DFT results

Within DD-RSH-CAM, La_Sr in SrLaGa3O7 [Cmm2] is found to have an ε(1+/1−) − E_v of 6.31 eV and an E_c − ε(1+/1−) of 0.47 eV.

Within r2SCAN with HSE06 band edges, N_O in In4Sn3O12 [P1] (1a site at (0.57, 0.1, 0.46)) (remark: further charges may be stable) is found to have an ε(3+/1−) − E_v of 1.68 eV and an E_c − ε(3+/1−) of 1.07 eV.

Within HSE06, C_P in CaIn2P2 [P63/mmc] is found to have an ε(0/1−) − E_v of 0.01 eV and an E_c − ε(0/1−) of 1.11 eV.

Within r2SCAN with HSE06 band edges, Ga vacancy in Pr4Ga2O9 [P21/c] (site 4e at 0.28 0.69 0.87) (remark: further charges may be stable; 4f levels left out) is found to have an ε(1+/0) − E_v of 1.44 eV, an E_c − ε(1+/0) of 3.71 eV, an ε(0/3−) − E_v of 2.35 eV and an E_c − ε(0/3−) of 2.81 eV.

Co on Li's site in K2LiAlP2 [Ibam] was studied in HSE06, where its ε(1+/0) − E_v equals 1.11 eV and its E_c − ε(1+/0) equals 1.53 eV.

Li on Sr's site in Sr2B5O9(OH)·H2O [P1] (site 1a at 0.0 0.81 0.48) was studied in HSE06 (remark: further charges may be stable), where its ε(0/1−) − E_v equals 1.13 eV and its E_c − ε(0/1−) equals 5.82 eV.

Al_Zn in ZnAu2F8 [P21/c] was studied in r2SCAN with HSE06 band edges (remark: further charges may be stable), where its ε(1+/0) − E_v equals 2.68 eV and its E_c − ε(1+/0) equals 1.23 eV.

Zn_Te in ZnBeTe2 [Pmn21] (2a site at (0, 0.1, 0.38)) was studied in r2SCAN+rVV10 with HSE06 band edges, where its ε(2+/1+) − E_v equals 0.38 eV, its E_c − ε(2+/1+) equals 2.19 eV, its ε(1+/0) − E_v equals 0.70 eV, its E_c − ε(1+/0) equals 1.87 eV, its ε(0/1−) − E_v equals 1.22 eV and its E_c − ε(0/1−) equals 1.35 eV.

Within HSE06, Se vacancy in Ga4Se3S [P63mc] (site 2a at 0 0 0.36) is found to have an ε(0/1−) − E_v of 1.41 eV, an E_c − ε(0/1−) of 0.57 eV, an ε(1−/2−) − E_v of 1.71 eV and an E_c − ε(1−/2−) of 0.27 eV.

Within r2SCAN with HSE06 band edges, Vac_O in scheelite-type ScVO4 [I41/a] is found to have an ε(2+/1+) − E_v of 2.48 eV and an E_c − ε(2+/1+) of 1.50 eV.

F_O in alpha-AgI3O8 (4c position, (x, y, z) = (0.08, 0.25, 0.41)) was studied in r2SCAN with HSE06 band edges, where its ε(1+/1−) − E_v equals 1.91 eV and its E_c − ε(1+/1−) equals 1.82 eV.

Be_B in Al7BN8 [Cm] was studied in HSE06 (remark: further charges may be stable), where its ε(0/1−) − E_v equals 0.77 eV and its E_c − ε(0/1−) equals 4.29 eV.

The (V_O + Li_Zn) complex in InGaZnO4 [P2/m] (ordered alloy structure) was studied in PBE0, where its ε(1+/1−) − E_v equals 3.25 eV.

Within DD-RSH-CAM, Te_Cd in ordered CdTe0.2S0.8 [I-4m2] (2a site at (0, 0, 0)) (remark: further charges may be stable) is found to have an ε(2+/1+) − E_v of 0.15 eV, an E_c − ε(2+/1+) of 1.62 eV, an ε(1+/0) − E_v of 0.56 eV, an E_c − ε(1+/0) of 1.20 eV, an ε(0/1−) − E_v of 1.70 eV and an E_c − ε(0/1−) of 0.06 eV.

The (Ti_Hf + Mg_Hf) complex in ordered Hf0.5Zr0.5O2 [Pc] (ordered alloy structure) was studied in PBE0, where its ε(0/2−) − E_v equals 1.52 eV, its ε(2−/3−) − E_v equals 4.50 eV and its ε(3−/4−) − E_v equals 5.78 eV.

Within DD-RSH-CAM, Ca_Zr in tetragonal ZrO2 (remark: further charges may be stable) is found to have an ε(0/2−) − E_v of 2.04 eV and an E_c − ε(0/2−) of 4.62 eV.

Within HSE06, P_Se in CsGaSe3 [P21/c] (crystallographic site 4e, x/a = 0.05, y/b = 0.68, z/c = 0.86) (remark: further charges may be stable) is found to have an ε(1+/1−) − E_v of 0.89 eV and an E_c − ε(1+/1−) of 1.84 eV.

Within HSE06, Al_Si in ZnBeSi2N4 [I-4] (2d site at (0, 0.5, 0.75)) (remark: further charges may be stable) is found to have an ε(0/1−) − E_v of 0.65 eV and an E_c − ε(0/1−) of 4.13 eV.

In on Ga's site next to interstitial Ga in β-Ga2O3 [C2/m] was studied in HSE06, where its ε(3+/1+) − E_v equals 3.54 eV and its E_c − ε(3+/1+) equals 0.65 eV.

F_i in Cs2ZrF6 [P-3m1] was studied in r2SCAN with HSE06 band edges, where its ε(0/1−) − E_v equals 4.19 eV and its E_c − ε(0/1−) equals 5.03 eV.

Within r2SCAN+rVV10 with HSE06 band edges, V_Bi in Al2BiSb [I-42d] (remark: further charges may be stable) is found to have an ε(1+/1−) − E_v of 0.47 eV, an E_c − ε(1+/1−) of 0.80 eV, an ε(1−/3−) − E_v of 0.74 eV and an E_c − ε(1−/3−) of 0.53 eV.

Interstitial Ta in sulvanite-type Cu3TaS4 [P-43m] was studied in HSE06, where its ε(0/1−) − E_v equals 2.77 eV and its E_c − ε(0/1−) equals 0.15 eV.

O_S in Tb2Ti2O5S2 [I4/mmm] was studied in r2SCAN with HSE06 band edges (remark: 4f levels left out), where its ε(1+/0) − E_v equals 0.04 eV and its E_c − ε(1+/0) equals 1.85 eV.

Within r2SCAN+rVV10 with HSE06 band edges, Co_Te in BaTeS3 [Pnma] is found to have an ε(3+/2+) − E_v of 0.22 eV, an E_c − ε(3+/2+) of 2.46 eV, an ε(2+/1+) − E_v of 0.68 eV, an E_c − ε(2+/1+) of 2.00 eV, an ε(1+/0) − E_v of 0.79 eV and an E_c − ε(1+/0) of 1.89 eV.

S_F in C17H10AgF5N4O2 [P-1] (Wyckoff site 2i, x = 0.39, y = 0.67, z = 0.2) was studied in HSE06, where its ε(1+/0) − E_v equals 0.62 eV, its E_c − ε(1+/0) equals 2.20 eV, its ε(0/1−) − E_v equals 1.70 eV and its E_c − ε(0/1−) equals 1.12 eV.

N_S in 4H-SnS2 [P63mc] (Wyckoff position 2b at (1/3, 2/3, 0.38)) was studied in HSE06, where its ε(3+/1+) − E_v equals 0.78 eV, its E_c − ε(3+/1+) equals 1.37 eV, its ε(1+/0) − E_v equals 1.18 eV, its E_c − ε(1+/0) equals 0.98 eV, its ε(0/1−) − E_v equals 1.36 eV and its E_c − ε(0/1−) equals 0.79 eV.

Within r2SCAN with HSE06 band edges, Mg_Cu in stannite Cu2ZnGeSe4 [I-42m] is found to have an ε(1+/0) − E_v of 0.80 eV and an E_c − ε(1+/0) of 0.01 eV.

Within r2SCAN with HSE06 band edges, Cl_O in K2NiF4-type Sr2HfO4 (crystallographic site 4e, x/a = 0, y/b = 0, z/c = 0.16) (remark: The perfect crystal gains by a distortion that a defect or a carrier set off in another calculation, so it is probably unstable at 0 K, and these numbers are for the undistorted form) is found to have an ε(1+/0) − E_v of 5.26 eV and an E_c − ε(1+/0) of 0.00 eV.

Sn_In in CuAu-type CuInS2 was studied in DD-RSH-CAM, where its ε(1+/0) − E_v equals 1.67 eV and its E_c − ε(1+/0) equals 0.01 eV.

Mg on Bi's site in KBi4F13 [I-4] was studied in r2SCAN with HSE06 band edges (remark: further charges may be stable), where its ε(0/1−) − E_v equals 1.57 eV and its E_c − ε(0/1−) equals 5.03 eV.

Interstitial Ge in Bi4Ge3O12 [I-43d] was studied in HSE06, where its ε(2−/3−) − E_v equals 4.14 eV, its E_c − ε(2−/3−) equals 0.82 eV, its ε(3−/4−) − E_v equals 4.42 eV and its E_c − ε(3−/4−) equals 0.54 eV.

Sn_Bi in LaBi3Se6 [P21/m] (crystallographic site 2e, x/a = 0.6, y/b = 0.25, z/c = 0.15) was studied in r2SCAN+rVV10 with HSE06 band edges, where its ε(1+/0) − E_v equals 0.59 eV, its E_c − ε(1+/0) equals 0.98 eV, its ε(0/1−) − E_v equals 0.64 eV and its E_c − ε(0/1−) equals 0.94 eV.